Simulation summary

At the harmonic transition-state theory on RPBE//rev-vdW-DF2 level, the surface reaction Al(CH3)2Cl2(ads) + TiCl3(ads) → Ti(CH3)Cl3(ads) + Al(CH3)Cl2(ads) on Al-terminated Al3Ti(110) (remark: the barrier may be too low, as DFT didn't follow the whole path; only an estimate, as no saddle converged) shows a log10 of the forward rate constant in site⁻¹ s⁻¹ at 200 °C and unit coverages of 1.4, a log10 of the forward rate constant in site⁻¹ s⁻¹ at 300 °C and unit coverages of 3.1, a log10 of the forward rate constant in site⁻¹ s⁻¹ at 400 °C and unit coverages of 4.3 and a common logarithm of the rate constant of the back reaction in s⁻¹ per site, at 300 °C and unit coverages of 2.2.
At the harmonic transition-state theory on optB88-vdW//rev-vdW-DF2 level, the CH3OH + Br → CH3O + HBr reaction with all species adsorbed on W(110) (remark: the same calculation in rev-vdW-DF2 missed its lab check on barriers) shows a log10 of the forward rate constant in site⁻¹ s⁻¹ at 200 °C and unit coverages of 0.2, a log10 of the forward rate constant in site⁻¹ s⁻¹ at 300 °C and unit coverages of 2.3, a log10 of the forward rate constant in site⁻¹ s⁻¹ at 400 °C and unit coverages of 3.8 and a common logarithm of the rate constant of the back reaction in s⁻¹ per site, at 300 °C and unit coverages of 9.6.
According to harmonic transition-state theory on rev-vdW-DF2, the reaction MoF6* → MoF5* + F* on Si-terminated Mo5Si3(110) (remark: this method missed its lab check on barriers; the saddle is mainly another motion than the bond's breaking; further bonds break past the saddle) has a base-10 logarithm of the forward reaction rate constant in s⁻¹ at 200 °C of 7.6, a base-10 logarithm of the forward reaction rate constant in s⁻¹ at 300 °C of 8.5, a base-10 logarithm of the forward reaction rate constant in s⁻¹ at 400 °C of 9.1, a common logarithm of the rate constant of the back reaction in s⁻¹ per site, at 300 °C and unit coverages of -2.3 and a base-10 logarithm of the reactive sticking coefficient at 300 °C of 0.0.
At the harmonic transition-state theory on rev-vdW-DF2 level, the reaction Ir(cod)(Cp)* + O* → Ir(Cp)* + cyclo[CH(O)CH2CH2CHCHCH2CH2CH]* on Ir(100) (cod: 1,5-cyclooctadiene) (remark: this method missed its lab check on barriers; the path may rise further; only an estimate, as no saddle converged) shows a log10 of the forward rate constant in site⁻¹ s⁻¹ at 200 °C and unit coverages of -9.1, a log10 of the forward rate constant in site⁻¹ s⁻¹ at 300 °C and unit coverages of -5.2, a log10 of the forward rate constant in site⁻¹ s⁻¹ at 400 °C and unit coverages of -2.4 and a common logarithm of the rate constant of the back reaction in s⁻¹ per site, at 300 °C and unit coverages of -28.8.
According to harmonic transition-state theory on optB88-vdW//rev-vdW-DF2, the reaction Al(N(CH3)2)Cl* → AlCl* + N(CH3)2* on Al-terminated D023-ZrAl3(110) (remark: the same calculation in rev-vdW-DF2 missed its lab check on barriers) has a base-10 logarithm of the forward reaction rate constant in s⁻¹ at 200 °C of 4.1, a base-10 logarithm of the forward reaction rate constant in s⁻¹ at 300 °C of 5.7, a base-10 logarithm of the forward reaction rate constant in s⁻¹ at 400 °C of 6.9 and a common logarithm of the rate constant of the back reaction in s⁻¹ per site, at 300 °C and unit coverages of 7.2.
At the harmonic transition-state theory on RPBE//rev-vdW-DF2 level, the reaction Rh(CH2CHCHCH2)(Cp)* → Rh(Cp)* + CH2CHCHCH2* on Rh(111) precovered with 7.6 CO per nm² (surface cell area 1.57 nm²) (remark: an adsorbate's ring lies on the surface, and has nearly left its metal; a lower path may have been missed; DFT didn't follow the whole path; may be too fast, as any rise to the separated fragments isn't counted; the reactant is unbound in this method, so this means little) shows a base-10 logarithm of the forward reaction rate constant in s⁻¹ at 200 °C of 1.4, a base-10 logarithm of the forward reaction rate constant in s⁻¹ at 300 °C of 3.4 and a base-10 logarithm of the forward reaction rate constant in s⁻¹ at 400 °C of 4.8.
At the harmonic transition-state theory on optB88-vdW//rev-vdW-DF2 level, the reaction SiH3N(CH3)2* → SiH2N(CH3)2* + H* on Si-terminated PtSi(011) (axes b < a < c) precovered with 3.8 CH2CHCH2 per nm² (1.58 nm² cell) (remark: the same calculation in rev-vdW-DF2 missed its lab check on clean surfaces' barriers; may be too fast, as any rise to the separated fragments isn't counted) shows a base-10 logarithm of the forward reaction rate constant in s⁻¹ at 200 °C of 5.1, a base-10 logarithm of the forward reaction rate constant in s⁻¹ at 300 °C of 5.9 and a base-10 logarithm of the forward reaction rate constant in s⁻¹ at 400 °C of 6.4.
At the harmonic transition-state theory on RPBE//rev-vdW-DF2 level, the reaction PH* → H* + P* on Pt(111) (remark: the saddle is mainly another motion than the bond's breaking) shows a base-10 logarithm of the forward reaction rate constant in s⁻¹ at 200 °C of 8.1, a base-10 logarithm of the forward reaction rate constant in s⁻¹ at 300 °C of 9.0, a base-10 logarithm of the forward reaction rate constant in s⁻¹ at 400 °C of 9.7 and a common logarithm of the rate constant of the back reaction in s⁻¹ per site, at 300 °C and unit coverages of 4.3.
At the harmonic transition-state theory on optB88-vdW//rev-vdW-DF2 level, the reaction Ni(Me-amd)* + H* → Ni* + HMe-amd* on Al-terminated NiAl(100) (HMe-amd: N,N'-dimethylacetamidine, Me-amd: N,N'-dimethylacetamidinate) (remark: the same calculation in rev-vdW-DF2 missed its lab check on barriers) shows a log10 of the forward rate constant in site⁻¹ s⁻¹ at 200 °C and unit coverages of -3.2, a log10 of the forward rate constant in site⁻¹ s⁻¹ at 300 °C and unit coverages of -0.4, a log10 of the forward rate constant in site⁻¹ s⁻¹ at 400 °C and unit coverages of 1.6 and a common logarithm of the rate constant of the back reaction in s⁻¹ per site, at 300 °C and unit coverages of 2.2.
At the harmonic transition-state theory on RPBE//rev-vdW-DF2 level, the elementary step SiH2I2* → SiHI2* + H* on the Co/Si-terminated CoSi(100) surface precovered by 1.3 iPr-amd nm⁻² (1.56 nm² cell, iPr-amd: N,N'-diisopropylacetamidinate) shows a base-10 logarithm of the forward reaction rate constant in s⁻¹ at 200 °C of 11.1, a base-10 logarithm of the forward reaction rate constant in s⁻¹ at 300 °C of 11.5, a base-10 logarithm of the forward reaction rate constant in s⁻¹ at 400 °C of 11.8 and a log10 γ (reaction probability per gas-phase collision with the surface, no blocking by the layer, 300 °C) of -4.7.
According to harmonic transition-state theory on r2SCAN+rVV10//rev-vdW-DF2, the surface reaction Al(N(CH3)2)Cl2(ads) → AlCl2(ads) + N(CH3)2(ads) on RuAl(110), Al/Ru-terminated (remark: the same calculation in rev-vdW-DF2 missed its lab check on barriers; the slab's lower magnetic state isn't used) has a base-10 logarithm of the forward reaction rate constant in s⁻¹ at 200 °C of 5.7, a base-10 logarithm of the forward reaction rate constant in s⁻¹ at 300 °C of 7.0, a base-10 logarithm of the forward reaction rate constant in s⁻¹ at 400 °C of 7.8, a common logarithm of the rate constant of the back reaction in s⁻¹ per site, at 300 °C and unit coverages of 12.3 and a base-10 logarithm of the reactive sticking coefficient at 300 °C of 0.0.
According to harmonic transition-state theory on rev-vdW-DF2, TaF* → Ta* + F* bond scission on Al-terminated Al3Ta (110) pre-covered with 8.6 F nm⁻² (surface cell area 1.4 nm²) (remark: this method missed its lab check on clean surfaces' barriers; the surface itself rearranges; the layer rearranges into a higher form than its reference, and a lower one may exist; the barrier may be too high, as the path starts above the reactants' lowest state; the saddle has no imaginary mode on a rigid slab; may be too fast, as any rise to the separated fragments isn't counted) has a base-10 logarithm of the forward reaction rate constant in s⁻¹ at 200 °C of -11.4, a base-10 logarithm of the forward reaction rate constant in s⁻¹ at 300 °C of -7.2 and a base-10 logarithm of the forward reaction rate constant in s⁻¹ at 400 °C of -4.3.
According to harmonic transition-state theory on RPBE//rev-vdW-DF2, the reaction WOF4* → WF4* + O* on Si-terminated tetragonal WSi2(112) precovered with 18.5 W per nm² (1.24 nm² cell) (remark: an adsorbed state may be short-lived; it may split as it lands; the barrier may be too high, as the path starts above the reactants' lowest state; the surface itself rearranges; the layer is metastable; may be too fast, as any rise to the separated fragments isn't counted; further bonds break past the saddle) has a base-10 logarithm of the forward reaction rate constant in s⁻¹ at 200 °C of 1.7, a base-10 logarithm of the forward reaction rate constant in s⁻¹ at 300 °C of 3.6 and a base-10 logarithm of the forward reaction rate constant in s⁻¹ at 400 °C of 5.0.
According to harmonic transition-state theory on RPBE//rev-vdW-DF2, surface decomposition of Hf(CH3)* to Hf* + CH3* on the mixed Hf/N termination of HfN(100) has a base-10 logarithm of the forward reaction rate constant in s⁻¹ at 200 °C of 1.1, a base-10 logarithm of the forward reaction rate constant in s⁻¹ at 300 °C of 3.2, a base-10 logarithm of the forward reaction rate constant in s⁻¹ at 400 °C of 4.6 and a common logarithm of the rate constant of the back reaction in s⁻¹ per site, at 300 °C and unit coverages of 6.4.
According to harmonic transition-state theory on RPBE//rev-vdW-DF2, the reaction Al(hfac)I* → AlI* + hfac* on Al/Cu-terminated θ-CuAl2(101) (hfac: hexafluoroacetylacetonate) (remark: the surface itself rearranges) has a base-10 logarithm of the forward reaction rate constant in s⁻¹ at 200 °C of 0.3, a base-10 logarithm of the forward reaction rate constant in s⁻¹ at 300 °C of 2.7, a base-10 logarithm of the forward reaction rate constant in s⁻¹ at 400 °C of 4.3 and a common logarithm of the rate constant of the back reaction in s⁻¹ per site, at 300 °C and unit coverages of 10.5.
At the harmonic transition-state theory on r2SCAN+rVV10//rev-vdW-DF2 level, the reaction MoH2(EtCp)2* → MoH(EtCp)2* + H* on Mo(110) precovered with 1.7 (EtCp) per nm² (surface cell area 1.75 nm²) (remark: the same calculation in rev-vdW-DF2 missed its lab check on clean surfaces' barriers; an adsorbate's ring lies on the surface, and has nearly left its metal; may be too fast, as any rise to the separated fragments isn't counted) shows a base-10 logarithm of the forward reaction rate constant in s⁻¹ at 200 °C of 11.2, a base-10 logarithm of the forward reaction rate constant in s⁻¹ at 300 °C of 11.5 and a base-10 logarithm of the forward reaction rate constant in s⁻¹ at 400 °C of 11.8.